DFT results

aqueous half-reaction [Ir(NH3)6]⁴⁺ + e⁻ ⇌ [Ir(NH3)6]³⁺
functional: LC-ωPBE-D3(BJ)/SMD//B3LYP-D4 with no outer waters and a literature proton hydration energy
remark: the same calculation in ωB97M-V/SMD missed its lab check; the method's mean absolute error on like measurements is 0.44 V
standard reduction potential on the SHE scale: 2.86 V

the aqueous half-reaction [Ce(C2H4O2)(OH)(H2O)7]³⁺ + e⁻ ⇌ [Ce(C2H3O2)(H2O)7]²⁺ + H2O, ligand, in any protonation state: acetate
functional: ωB97M-V/SMD//B3LYP-D4 with no outer waters and a literature proton hydration energy
remark: this method missed its lab check; the method's mean absolute error on like measurements is 0.49 V
standard reduction potential on the SHE scale: 2.50 V

the aqueous half-reaction [MoO2F3(H2O)]⁻ + e⁻ ⇌ [MoOF3(OH)2]²⁻
functional: r2SCAN-D4/SMD//B3LYP-D4 with 12 explicit outer waters
remark: the method's mean absolute error on like measurements is 0.30 V
standard reduction potential on the SHE scale: -0.44 V

the aqueous half-reaction [Cu(C4H4NO2)(H2O)4]⁺ + e⁻ ⇌ [Cu(C4H4NO2)(H2O)] + 3 H2O, ligand, in any protonation state: succinimidate
functional: ωB97M-V/SMD//B3LYP-D4 with 12 explicit outer waters
remark: the method's mean absolute error on like measurements is 0.19 V
standard reduction potential on the SHE scale: 0.30 V

aqueous half-reaction [Mn(HO2)2(H2O2)(OH)(H2O)2] + e⁻ ⇌ [Mn(HO2)3(H2O)3]⁻, ligand, in any protonation state: peroxide
functional: ωB97M-V/SMD//B3LYP-D4 with 12 explicit outer waters
remark: the method's mean absolute error on like measurements is 0.19 V
standard reduction potential on the SHE scale: 0.28 V

aqueous half-reaction [MoF3(OH)(H2O)2] + H⁺ + e⁻ ⇌ [MoF3(H2O)3]
functional: ωB97M-V/SMD//B3LYP-D4 with 12 explicit outer waters
remark: the method's mean absolute error on like measurements is 0.19 V
standard reduction potential on the SHE scale: 0.37 V

the aqueous half-reaction [VO2Cl(H2O)3] + H⁺ + e⁻ ⇌ [VOCl(OH)(H2O)2] + H2O
functional: PBE0-D3(BJ)/SMD//B3LYP-D4 with no outer waters
remark: the same calculation in ωB97M-V/SMD missed its lab check; the method's mean absolute error on like measurements is 0.38 V
standard reduction potential on the SHE scale: 1.09 V

aqueous half-reaction [Cu(CN)(H2O)4]⁺ + e⁻ ⇌ [Cu(CN)(H2O)3] + H2O, ligand, in any protonation state: cyanide
functional: r2SCAN-D4/SMD//B3LYP-D4 with no outer waters and a literature proton hydration energy
remark: the same calculation in ωB97M-V/SMD missed its lab check; the method's mean absolute error on like measurements is 0.26 V
standard reduction potential on the SHE scale: 0.69 V

aqueous half-reaction [Ge(OH)4] + 2 H⁺ + 2 e⁻ ⇌ [Ge(OH)2(H2O)] + H2O
functional: ωB97M-V/SMD//B3LYP-D4 with 12 explicit outer waters
remark: the method's mean absolute error on like measurements is 0.19 V
standard reduction potential on the SHE scale: -0.30 V

aqueous half-reaction [Mn(NH3)6]³⁺ + e⁻ ⇌ [Mn(NH3)6]²⁺
functional: r2SCAN-D4/SMD//B3LYP-D4 with 12 explicit outer waters
remark: the method's mean absolute error on like measurements is 0.30 V
standard reduction potential on the SHE scale: 0.45 V

the aqueous half-reaction [CeF2(H2O)6]²⁺ + e⁻ ⇌ [CeF2(H2O)6]⁺
functional: ωB97M-V/SMD//B3LYP-D4 with no outer waters and a literature proton hydration energy
remark: this method missed its lab check; the method's mean absolute error on like measurements is 0.49 V
standard reduction potential on the SHE scale: 1.61 V

aqueous [AuCl(OH)(H2O)2]⁺/[AuCl(OH)]⁻ redox couple (2 e⁻, 2 H2O released on reduction)
functional: DLPNO-CCSD(T)/CBS//B3LYP-D4 plus ωB97M-V/SMD solvation with no outer waters and a literature proton hydration energy
remark: the same calculation in ωB97M-V/SMD missed its lab check; the method's mean absolute error on like measurements is 0.29 V
standard reduction potential on the SHE scale: 1.41 V